{"compound": "CoAl3", "space_group": "P4/mmm", "system": "(110) facet, 5.8 Å film", "method": "LDA", "remark": "doubtful", "mean density of states in a window of roughly ±0.2 eV centred on EF [states/eV per atom]": 0.787}